Task: estimate the DFT-PBE result for CrMo3N4 (space group P-6m2, hexagonal) (6% unlike-species pairs, P3m1 ordering).
Answer: N(E) within ~0.4 eV of E_F 0.569 states/eV per atom

Task: estimate the DFT-PBEsol result for Ba2LaCu3O7 (space group Pmmm) (-3% biaxial strain in the (001) plane).
Answer: N(E) within ~0.4 eV of E_F 0.306 states/eV per atom and avg. in-plane stress (+ = tension) -9.363 GPa

Task: estimate the WC result for ordered In1.5Ga1.5N2As (space group P3m1, trigonal) ((10-10) biaxial strain, ε = +0.5%).
Answer: N(E) within ~0.4 eV of E_F 0.081 states/eV per atom

Task: estimate the PBE+D3 result for Cu3AgO8 (space group Amm2, orthorhombic).
Answer: N(E) within ~0.4 eV of E_F 0.493 states/eV per atom

Q: What does DFT (LDA) give for AlVAs2I2 (space group Amm2) (-1.5% uniaxial strain along [100])?
A: The N(E) within ~0.4 eV of E_F is 0.604 states/eV per atom and the maximum site-projected spin moment is 2.346 μ_B.

Task: estimate the DFT-PBEsol result for SnTiTe4 (space group Imma, orthorhombic).
Answer: N(E) within ~0.4 eV of E_F 0.600 states/eV per atom

Q: What does TPSS give for Si8C5Ge3 (space group Pm, monoclinic) (under 10 GPa)?
A: The N(E) within ~0.4 eV of E_F is 0.177 states/eV per atom.

Task: estimate the SCAN result for NiPd (space group P4mm).
Answer: N(E) within ~0.4 eV of E_F 0.946 states/eV per atom, near-E_F spin polarization -64.70 % and maximum site-projected spin moment 0.995 μ_B